Task: estimate the AM05 result for Fe7Ga (I4/mmm, no. 139) (under biaxial strain of -1.5% in the (110) plane).
Answer: DOS near E_F (about ±0.2 eV) 0.736 states/eV per atom, electron spin polarization in an energy window around E_F -25.47 % and maximum site-projected spin moment 2.412 Bohr magnetons

Q: What does MACE-MPA-0 (machine-learned potential) give for Mn2SnNi9 (P-3m1, no. 164)?
A: The B_0 is 183 GPa.